r2SCAN gives Li20Si3P3S23Cl (Pm) a calculated minimum direct band gap of 2.70 eV.